{"formula": "HgAl2SiP4", "sg": "I-42m, tetragonal", "case": "(103) slab", "xc": "DFT (r2SCAN)", "surface energy per unit area [J/m2]": 1.0}
{"formula": "bismuth pyrotitanate", "sg": "I-42d, tetragonal", "xc": "a learned potential, on a structure that the potential relaxed and DFT didn't", "volume of the MLFF-optimized structure without DFT optimization [Å3/atom]": 12.66, "E_f (MLIP energy and geometry, not DFT-relaxed) [eV per atom]": -2.330, "machine-learned force field energy above the hull of competing phases (MLFF-optimised geometry, not optimised by DFT) [meV/atom]": 29}
{"formula": "thallium arsenic selenide", "sg": "P213, cubic", "case": "(221) slab", "xc": "r2SCAN+rVV10", "surface energy per unit area [J/m2]": 0.4}
{"formula": "InSbO3", "sg": "Pnma, orthorhombic", "xc": "r2SCAN+rVV10", "density [g cm⁻³]": 7.10, "energy relative to competing phases [meV/atom]": 107, "cohesive energy [eV per atom]": 4.37}
{"formula": "Mg3Ga2P4", "sg": "I-42m, tetragonal", "xc": "DFT (r2SCAN)", "density [g cm⁻³]": 2.93, "energy relative to competing phases [meV/atom]": 211, "cohesive energy [eV per atom]": 3.19}
{"formula": "Zr6N5", "sg": "I4/mmm, tetragonal", "xc": "anisotropic Eliashberg theory in r2SCAN", "anisotropic Eliashberg Tc (r2SCAN) [K]": 23.1}
{"formula": "W12Si23Bi4As", "sg": "P4/nmm", "xc": "DFT (r2SCAN)", "ΔHf [eV per atom]": -0.2}
{"formula": "Ca6CBi2O", "sg": "Fm-3m", "case": "(331) surface", "xc": "DFT (r2SCAN)", "remark": "may be polar", "surface energy per unit area [J/m2]": 0.9}